Compound	Symmetry	System	Method	Remark	Result
Cd7Al	Fm-3m, cubic	-	PBEsol+D3(BJ)-ATM	-	polycrystalline shear modulus in the Voigt-Reuss-Hill approximation 24.26 GPa; Young's modulus E in the Hill approximation 65.50 GPa; elastic tensor component C11 126.8 GPa; elastic tensor component C12 45.57 GPa; elastic tensor component C44 16.96 GPa; isotropic Poisson ratio (VRH) 0.350
Mg4LaIn3	P4/mmm	-	PET-OMat-S (machine-learned potential)	-	polycrystalline shear modulus in the Voigt-Reuss-Hill approximation 21.13 GPa; Young's modulus E in the Hill approximation 54.06 GPa; elastic tensor component C11 65.65 GPa; elastic tensor component C12 26.40 GPa; elastic tensor component C13 30.36 GPa; elastic tensor component C33 61.78 GPa
PbSiGe2	Pmm2, orthorhombic	lattice fixed to that of SnSiGe2	MACE-MPA-0 (machine-learned potential)	-	polycrystalline shear modulus in the Voigt-Reuss-Hill approximation 20.05 GPa; Young's modulus E in the Hill approximation 55.04 GPa; isotropic Poisson ratio (VRH) 0.373; longitudinal wave velocity of the polycrystalline aggregate 3.961 km s⁻¹; transverse acoustic velocity v_T in polycrystalline form 1.785 km s⁻¹; Debye temperature from elastic constants 204.7 K
TiCo2Al5	I4/mmm, tetragonal	-	EAM (force field)	doubtful: it relaxed to a cell whose proportions differ from the given one's by over 8%	polycrystalline shear modulus in the Voigt-Reuss-Hill approximation 36.55 GPa; Young's modulus E in the Hill approximation 94.71 GPa; elastic tensor component C11 126.7 GPa; elastic tensor component C12 67.68 GPa; elastic tensor component C13 61.32 GPa; elastic tensor component C33 82.85 GPa